Computed values

Within SG4, In₄NAs₃ in Cm is found to have an atomic volume of 24.4 Å3/atom.